We ran PBEsol ΔSCF on r2SCAN+rVV10 geometries on a surface Ni atom (bonded to 4 Si, and to N of the adsorbate; 0.4 Å above the adsorbate-free surface's top heavy atom) beside intact adsorbed Ta(NMe2)5 on pristine NiSi(010) in the Pnma setting with b as the smallest lattice parameter (at a coverage of 0.44/nm²) (remark: its lab check passed, but had no case like this; the thin slab distorts; the surface is metastable, as it has a lower form; at best metastable, as a reacted form is lower) and found that its E_B(Ni 2p3/2) − E_B(substrate Ni 2p3/2) is -0.77 eV.
When single V atom on freestanding GaS monolayer with one S vacancy in the top S layer (adsorbed from above) is calculated with r2SCAN+rVV10, the q_Bader(V) is 0.91 e, the site-projected moment of V (Hirshfeld scheme) is 2.83 μ_B, the total spin moment of the cell is 3 μ_B, the minimum V–Ga distance is 2.50 Å and the minimum V–S distance is 2.51 Å.
We ran PBEsol on the band of the rock of CH3 bonded to three Ru (the lower in wavenumber of 2 such; one mode per cell) at the reacting site after the step InMe3 → InMe2* + Me* on bare Ru(0001) (1.0 nm² cell) (remark: such values missed their lab check in r2SCAN+rVV10; the product may have lower forms) and found that its harmonic frequency ω is 393 1/cm.
We ran HSE06 on a C atom occupying a Se lattice site (CSe) in rhombohedral Bi₂Se₃ (6c site, 3-fold coordinated by bismuth, average site–Bi distance 2.85 Å) (remark: spin-orbit coupling matters here, and is left out; may be too deep; a charge may not be stable; this method missed its lab check) and found that its trap level E_t − E_v (-1/-2) is 0.61 eV and its trap depth E_c − E_t (-1/-2) is 0.23 eV.
When O-site N near the a-Al₂O₃/a-InGa₃Zn₂O₈ interface (at a depth of 0.7 Å in amorphous Al₂O₃ from interface 1, 3-fold coordinated by Al) is calculated with TASK (remark: one site in one model; includes a wider rearrangement of the stack; not converged with the cell's size; an unsure charge correction; its depth differs with its charge; the same calculation in HSE06 missed its lab check), the defect effective U parameter centered on charge state +4 is 0.74 eV and the defect effective U parameter centered on charge state +3 is -1.90 eV.
We ran rev-vdW-DF2 on the band of the antisymmetric C-H stretch of CH3 bonded to C (12 modes per cell) at the reacting site after the step Si-H* + Hf(NEt2)4 → Si-Hf(NEt2)3* + HNEt2 on Si(100)-(2×1), with one H on each dimer atom (1.2 nm² cell) (remark: the product may have lower forms) and found that its intensity-weighted ⟨ν̃_harm⟩ is 3007 1/cm.
When the etch step *GeF + HCl(g) → *GeF-Cl + H (on 1 O) (HCl splitting its H-Cl bond) on fluorinated rutile-phase GeO₂(110) carrying 5.6 on-top F and 5.6 bridging F per nm² (simulation cell of 1.07 nm²) is calculated with r2SCAN+rVV10 (remark: other bonds change too; sensitive to the slab's thickness; charges from the smooth valence density), the net Bader charge on the O atom involved in the reaction at the transition state is -1.24 e, the net Bader charge on the Ge atom involved in the reaction at the transition state is 2.42 e, the net Bader charge on the Cl atom involved in the reaction at the transition state is -0.34 e and the net Bader charge on the H atom involved in the reaction at the transition state is 0.48 e.
When a C–O defect pair (CN–ON) in BN [F4̄3m] (charge +1, spin 1/2, about C1 symmetry, nucleus: O with 4 B at 1.61 to 1.67 Å, part of the defect, 2.58 Å from the atom with the most spin) is calculated with r2SCAN on HSE06 geometries, the C_Q(¹⁷O) is 0.94 MHz and the local spin population from Voronoi analysis is 0.001 electrons.
We ran r²SCAN on N at an interstitial site (Nᵢ) in ordered Hf₀.₅Zr₀.₅O₂ [Pc] (total spin moment of 1 μB in the 0 charge state and 0 μB in the -1 charge state) (remark: such values missed their lab check) and found that its E(q = 0, R_eq of q = -1) − E(q = 0, R_eq of q = 0) is 1.53 eV and its E(q = -1, R_eq of q = 0) − E(q = -1, R_eq of q = -1) is 1.59 eV.
When an Ir atom occupying a Si lattice site (IrSi) in zircon-type ZrSiO₄ is calculated with G0W0@r2SCAN + r2SCAN relaxation energies (remark: spin-orbit coupling matters here, and is left out; less sure for a partly filled d or f shell; an unsure finite-size correction; the host's gap may be too narrow; not converged with the cell's size; not checked against measurements), the trap level E_t − E_v (-4/-5) is 6.17 eV.
When the bilayer with HfS₂ below and HfSSe above, AbC AcB stacking, HfSSe layered S-Hf-Se from the bottom (registry given bottom first, anions in caps, strained to a shared lattice constant a) is calculated with rev-vdW-DF2 (remark: not checked against measurements), the potential step (top vacuum minus bottom vacuum) is 36.4 mV, the frequency of the shearing vibration between rigid layers is 12.7 1/cm and the rigid-layer breathing mode frequency is 30.2 1/cm.
When the reaction C6H6* → cyclo[CCHCHCHCHCH]* + H* on Mo/Si-terminated tetragonal MoSi2(110) is calculated with RPBE//rev-vdW-DF2 (remark: not checked against measurements), the Δ_rE for separately adsorbed species is 0.61 eV.
We ran ωB97X-D3(BJ) on the reactant complex of the gas-phase ligand exchange TaH2(CH3)Cl2 + BH3 → TaH3Cl2 + BH2CH3 (singlet) and found that its r(B–C) for the bond made in the reaction is 3.20 Å and its B–C Mayer BO (bond made in the reaction) is 0.00.
When the loss of one H atom from adsorbed CH₃OH to the Mo(321) surface, leaving CH₃O* and H*, at an iodine precoverage of 6.3 atoms per nm² (in-plane cell area 1.11 nm²) is calculated with harmonic transition-state theory on r2SCAN+rVV10//rev-vdW-DF2 (remark: the same calculation in rev-vdW-DF2 missed its lab check on clean surfaces' barriers; the layer rearranges into a higher form than its reference, and a lower one may exist), the log10 of the forward rate constant in s⁻¹ at 200 °C is 9.2, the log10 of the forward rate constant in s⁻¹ at 300 °C is 9.7, the log10 of the forward rate constant in s⁻¹ at 400 °C is 10.1 and the common logarithm of the rate constant of the back reaction in s⁻¹ per site, at 300 °C and unit coverages is -2.5.
When a cluster of 6 Pd atoms on the clean (100) surface of distorted cubic TaN (lowest-energy geometry found, no chemical reaction with the support) is calculated with PBEsol (remark: the same calculation in r2SCAN+rVV10 missed its lab check; rests on an intact structure that is metastable against reacting with the surface; a soft, vacancy-free slab, unlike the real crystal), the energy gain per atom on clustering of isolated adatoms (positive if clustering is favorable) is 0.60 eV, the E_detach (one atom to an isolated adatom) is 0.91 eV, the energy per atom above the bulk-metal reference is 0.50 eV, the average binding energy per atom of the supported cluster, free-atom reference (positive = bound) is 3.95 eV, the ΔE of fission into supported clusters of size 4 and 2 is 1.13 eV and the ΔE of fission into supported clusters of size 3 and 3 is 1.39 eV.
We ran PBEsol on the band of the bend of GeH bonded to three Ge (4 modes per cell) beside the reacting site before the step BH3(g) → BH2* + H* (at two bonded surface atoms (bare Ge and bare Ge)) on Ge(110) with adsorbed H covering the rest of the surface (in-plane cell area of 1.4 nm²) and found that its intensity-weighted ⟨ν̃_harm⟩ is 545 1/cm.
We ran RPBE//rev-vdW-DF2 on the reaction TiCpCl3* + H* → TiCl3* + CpH* on Si-terminated C54-TiSi2(111) precovered with 13.9 H per nm² (in-plane cell area 1.36 nm²) (remark: the barrier may be too high, as the path starts above the reactants' lowest state; the surface itself rearranges; the layer rearranges into a higher form than its reference, and a lower one may exist; may include a further rebuilding of the surface; the clean surface's value is doubtful; only an estimate, as no saddle converged; further bonds break past the saddle) and found that its ΔE_TS relative to the clean surface (gas-phase reference for both) is 2.00 eV.
We ran ωB97X-D3(BJ) on the abstraction TS for RuCl₄(g) + CH₃(g) → RuCl₃(g) + CH₃Cl(g) (quartet (S = 3/2) route) and found that its modulus of the imaginary frequency ω‡ is 446 1/cm, its length of the additional Ru-C bond between the two reactants is 2.43 Å, its MBO of the extra Ru–C bond between the two reactants is 0.50, its sum of Hirshfeld charges on the atoms of the first reactant is -0.23 e and its integrated spin density on the atoms of reactant 1 is 3.09.
We ran LAK on r2SCAN geometries on an O atom (bonded to 1 In and 2 Zn; 2.84 Å from the defect) at an O vacancy holding one H (charge +1; as H on metal; the missing O was bonded to 1 In and 3 Zn; nearest metals In at 1.8 Å, Zn at 2.1 Å, Zn at 2.3 Å, Zn at 3.1 Å and Zn at 3.3 Å) in amorphous InZnO_x (In/Zn = 1/1) (remark: such values missed their lab check; a learned potential made the glass; includes a lasting rearrangement of the glass) and found that its nuclear quadrupole coupling constant C_Q of ¹⁷O is 3.23 MHz.
We ran r2SCAN+rVV10 on the reaction O(g) → O(surface) on initially bare InP(110), after adsorbing 16.3 O per nm² (1.47 nm² cell) (remark: this method missed its lab check on metals; a rebuilt layer, which a real surface needn't reach) and found that its cumulative average reaction energy up to this coverage, starting from zero is -5.97 eV.
When an O atom (bonded to 2 In and 1 Ga; 3.02 Å from the defect) at an O vacancy holding two H (charge +2; as one H on metal and a hydroxyl; the missing O was bonded to 2 In and 1 Ga; nearest metals Ga at 1.8 Å, In at 2.3 Å, In at 2.9 Å, In at 3.7 Å and Ga at 3.7 Å) in amorphous In-Ga oxide (In:Ga = 1:1) is calculated with LAK on r2SCAN geometries (remark: such values missed their lab check; a learned potential made the glass), the nuclear quadrupole coupling constant C_Q of ¹⁷O is 4.17 MHz.
We ran HSE06 on r2SCAN geometries on an O atom (bonded to 3 Ga; 3.86 Å from the defect) at an O vacancy holding one H (charge +1; as H on metal; the missing O was bonded to 3 Ga; nearest metals Ga at 2.0 Å, Ga at 2.1 Å, Ga at 2.2 Å, In at 3.5 Å and In at 3.7 Å) in amorphous InGaO_x (In/Ga = 1/5) (remark: such values missed their lab check; a learned potential made the glass) and found that its nuclear quadrupole coupling constant C_Q of ¹⁷O is 6.87 MHz.
We ran r2SCAN+rVV10 on zinc blende AlN with Sr on 12.5% of the cation sites and Ge on 12.5% of the cation sites (stress-free, one quasi-random Al36Sr6Ge6N48 cell) and found that its mean Bader charge on Al atoms is 2.48 e, its mean Bader charge on Ge atoms is 2.00 e, its mean Bader charge on Sr atoms is 1.41 e and its mean Bader charge on N atoms is -2.29 e.
When an O vacancy with added NH near the interface of amorphous SiO2 on amorphous InGaZnO4 (model 2) (1.3 Å into the amorphous InGaZnO4 from interface 2) is calculated with HISS (remark: one site in one model; the glass itself may hold the carrier; the passivant doesn't stay bonded at the defect; the defect moves or rebonds away from this site; includes a wider rearrangement of the stack; an unsure charge correction; the same calculation in HSE06 missed its lab check), the (+5/0) charge transition level above the VBM of amorphous InGaZnO₄ is 2.68 eV.
When interstitial O near the interface of amorphous HfO2 on amorphous Al2O3 (4.4 Å into the amorphous HfO2 from interface 2, bonded to 1 Hf + 2 O at charge +2, bonded to 3 Hf at charge -2, Fermi level at the VBM of amorphous HfO2, against O2 molecules) is calculated with r²SCAN (remark: one site in one model; not checked against measurements), the defect formation energy E_f for q = +1 is 0.77 eV and the defect formation energy E_f for q = 0 is 0.70 eV.
When the Co solute atom at the (111) surface of Rh [Fm3̄m] (Co adsorbed at a threefold hcp site on the terrace, one every 8.0 Å along the step direction, unreconstructed (332) vicinal with 12.3 Å wide terraces and close-packed type-B steps (triangular microfacets)) is calculated with PBEsol, the magnetic moment on the Co atom is 2.0 μ_B.
We ran rev-vdW-DF2 on an ordered monolayer of the phosphonic acid C4H11O3P (R-PO(OH)2 → RPO3* + H2, R = butyl) on clean Al(111) (4.84 molecules per square nanometre, with 1 in the computational cell) (remark: this kind of calculation missed its lab check; such changes were mostly too negative; a thicker slab binds a little more weakly; the molecules pull a cation off the surface, and may etch it) and found that its work function difference (coated minus uncoated) is -1.83 eV.
When a Cr atom occupying a La lattice site (CrLa) in hexagonal La₂O₃ [P3̄m1] (charge -2, spin 5/2, about C1 symmetry, nucleus: La with 7 O at 2.39 to 2.76 Å, 5.4 Å from the atom with the most spin) is calculated with r2SCAN on HSE06 geometries (remark: this charge is never the stable one; the ground state is unsure), the local spin population from Voronoi analysis is 0.005 electrons.
When Pt on Si's site in HfSiO4 [I41/amd] is calculated with HSE06 (remark: spin-orbit coupling matters here, and is left out; less sure for a partly filled d or f shell; the host's gap may be too narrow), the trap level E_t − E_v (-1/-2) is 4.14 eV, the trap depth E_c − E_t (-1/-2) is 3.11 eV, the trap level E_t − E_v (-2/-4) is 5.16 eV and the trap depth E_c − E_t (-2/-4) is 2.08 eV.
When one He atom in amorphous-phase GeSe is calculated with r2SCAN on r2SCAN+rVV10 geometries (remark: not checked against measurements; a learned potential made the glass), the dissolution energy at the most favourable site (referenced to the free gas, negative for binding, 5-cell median) is 0.11 eV.
When a Na–H defect pair (Na_Mg–Hᵢ) in periclase (MgO) (charge 0, Cs symmetry, local vibrational mode: the highest of 3, mainly a stretch of O-H) is calculated with r²SCAN, the fraction of the mode's kinetic energy localized on the defect's H atom is 0.94, the mode kinetic energy fraction on O at 0.96 Å from the defect's H is 0.06 and the angle of the mode eigenvector to a ⟨111⟩ axis at the defect's hydrogen atom is 14 °.
When an O atom (neighbours In at 2.15 Å (which has 5 O), In at 2.21 Å (5 O), In at 2.22 Å (5 O), In at 2.38 Å (6 O); 2.33 Å from the defect) at an O vacancy (charge 0; the missing O was bonded to 2 In and 1 Ga; nearest metals Ga at 1.6 Å, In at 2.0 Å, In at 2.6 Å, In at 3.1 Å and In at 3.4 Å) in amorphous InGaO_x (In/Ga = 2/1) is calculated with r²SCAN (remark: such values missed their lab check; a learned potential made the glass), the nuclear quadrupole coupling constant C_Q of ¹⁷O is 2.29 MHz and the η (EFG) is 0.76.